Calculated properties

Calculations on CoIr2Ru3(10-10) in P-3m1 (9.2 Å thick layer) with MACE-MPA-0 (machine-learned potential) yield a surface energy of 2.68 J/m^2.

With MACE-MPA-0 (machine-learned potential), we obtain for the (110) surface of Y2NiIn in P4/mmm (4.8 Å film) a surface energy of 0.80 J/m^2.

Calculations on AuBiMgTe3(010) in P21/m (8.8 Å thick layer) with HSE12s (remark: doubtful: it includes the strain energy of another functional's geometry) yield a surface energy of 0.00 J/m^2.

Calculations on BiCuSr(11-20) in P63/mmc (9.2 Å thick layer) with PBEsol yield a surface energy of 0.77 J/m^2.

Calculations on AcNaPb2S4(100) in I4/mmm (5.9 Å thick layer) with PBEsol yield a surface energy of 0.29 J/m^2.

With r2SCAN, we obtain for the (11-20) surface of Sc4PtNi3 in R-3m (4.5 Å film) a surface energy of 1.34 J/m^2.

With HSE06, we obtain for the (010) surface of NbCo6Al5 in Cmmm (12.2 Å film) (remark: doubtful: it includes the strain energy of another functional's geometry) a surface energy of 1.97 J/m^2.

With HSE06, we obtain for GeHf2N(11-20) in P63/mmc (8.0 Å thick layer) (remark: doubtful: it includes the strain energy of another functional's geometry) a surface energy of 1.72 J/m^2.

Calculations on the (010) surface of MgCd3HgTe5 in Cm (9.2 Å film) with WC (remark: doubtful: it includes the strain energy of another functional's geometry) yield a surface energy of 0.32 J/m^2.

With r2SCAN, we obtain for As4Mg2SiSn(100) in I-4 (6.0 Å thick layer) a surface energy of 0.69 J/m^2.

Calculations on the (001) surface of AgAl in Fd-3m (4.0 Å film) with r²SCAN+D4 yield a surface energy of 1.25 J/m^2.

Calculations on GeOsSc(10-10) in P-62m (18.0 Å thick layer) with SevenNet-l3i5 (machine-learned potential) yield a surface energy of 1.50 J/m^2.

With PBEsol, we obtain for the (100) surface of ZnAl in P4/nmm (9.8 Å film) a surface energy of 1.00 J/m^2.

With r2SCAN, we obtain for the (10-10) surface of Mg3Y3PdCu2 in P-62m (12.8 Å film) a surface energy of 1.23 J/m^2.

Calculations on the (11-20) surface of ZrFeSb in P63mc (6.5 Å film) with MACE-MPA-0 (machine-learned potential) yield a surface energy of 1.35 J/m^2.

Calculations on Ca2CuLa(110) in P4mm (10.2 Å thick layer) with PBEsol yield a surface energy of 0.65 J/m^2.

Calculations on AlAu4Y5(110) in P4/mmm (5.0 Å thick layer) with HSE06 (remark: doubtful: it includes the strain energy of another functional's geometry) yield a surface energy of 1.10 J/m^2.

Calculations on the (110) surface of NbV5W4 in P4/mmm (6.5 Å film) with PET-OMAD-S (machine-learned potential) yield a surface energy of 2.95 J/m^2.

With HSE06, we obtain for the (110) surface of Ga3As2Sb in Cmc21 (8.1 Å film) a surface energy of 0.50 J/m^2.

Calculations on Cu2PuSi2(100) in I4/mmm (7.9 Å thick layer) with WC (remark: not the ground state; doubtful: it includes the strain energy of another functional's geometry) yield a surface energy of 1.81 J/m^2.

Calculations on the (110) surface of NbIr4Al5 in P4/mmm (6.3 Å film) with optB88-vdW (remark: doubtful: it includes the strain energy of another functional's geometry) yield a surface energy of 2.04 J/m^2.

With HSE12s, we obtain for GaI2(100) in C2 (16.5 Å thick layer) (remark: doubtful: it includes the strain energy of another functional's geometry) a surface energy of 0.03 J/m^2.

Calculations on the (100) surface of BaSrAu4 in Immm (7.1 Å film) with PET-OMat-S (machine-learned potential) yield a surface energy of 0.60 J/m^2.

With PBEsol, we obtain for the (100) surface of RhCu5 in Cmmm (5.5 Å film) a surface energy of 2.04 J/m^2.

Calculations on the (110) surface of AuCuSi in F-43m (8.1 Å film) with vdW-DF3-opt1 yield a surface energy of 1.05 J/m^2.

When CeO2 (Fm-3m) is measured, the mean surface energy is 1.16 J/m² (surface enthalpy, anhydrous surface, averaged over facets, calorimetry on nanoparticles). Calculations on the (111) surface plane of ceria (CeO2) (15.6 Å thick layer) with LDA (VWN) (remark: doubtful: it includes the strain energy of another functional's geometry) yield a surface energy of 1.00 J/m^2.

With r²SCAN+SOC, we obtain for Ag2Ba3Sn2(010) in C2/m (12.4 Å thick layer) (remark: doubtful: it includes the strain energy of another functional's geometry) a surface energy of 0.64 J/m^2.

Calculations on F6MgPb(11-20) in R-3 (8.0 Å thick layer) with PBEsol yield a surface energy of 0.65 J/m^2.

Calculations on the (110) surface of La2InGa in Fm-3m (13.5 Å film) with r²SCAN+D3(BJ)-ATM yield a surface energy of 1.01 J/m^2.

With HISS, we obtain for AlV3W2(101) in P4/mmm (11.7 Å thick layer) (remark: doubtful: it includes the strain energy of another functional's geometry) a surface energy of 3.28 J/m^2.

With r²SCAN+rVV10, we obtain for NbPtSi(001) in Pnma (3.7 Å thick layer) (remark: doubtful: it includes the strain energy of another functional's geometry) a surface energy of 2.41 J/m^2.

With SevenNet-0 (machine-learned potential), we obtain for CeO4Sr2(100) in Pbam (12.1 Å thick layer) a surface energy of 0.96 J/m^2.